Within revPBE, Ga10SbP7As2 in Pm (remark: doubtful: it includes the strain energy of another functional's geometry) is found to have a mixing energy relative to Ga5P4As and Ga5Sb4As in the R3m structure of 20.21 meV atom⁻¹.

Ga5Sb2P2As in Pm was studied in revPBE (remark: doubtful: it includes the strain energy of another functional's geometry), where its mixing energy relative to Ga5P4As and Ga5Sb4As in the R3m structure equals 43.19 meV atom⁻¹.